First-principles data

harmonic transition-state theory on rev-vdW-DF2 predicts that (CH$_3$)$_3$CNH$_2$* → CH$_3$C(CH$_2$)(CH$_3$)NH$_2$* + H* on Ir(111) precovered with 7.8 NH/nm² (slab area 1.03 × 10⁻¹⁴ cm² per cell) (remark: this method missed its lab check on clean surfaces' barriers; the layer has a lower arrangement that the search missed; the barrier may be too high, as the path starts above the reactants' lowest state; the layer rearranges into a higher form than its reference, and a lower one may exist; may be too fast, as any rise to the separated fragments isn't counted) has a log10 of the rate constant of the forward reaction in s⁻¹ at 200 °C of -3.9, a log10 of the rate constant of the forward reaction in s⁻¹ at 300 °C of -1.1, a log10 of the rate constant of the forward reaction in s⁻¹ at 400 °C of 0.9 and a log10 of the reactive sticking probability at 300 °C, assuming no blocking by the layer of -12.6.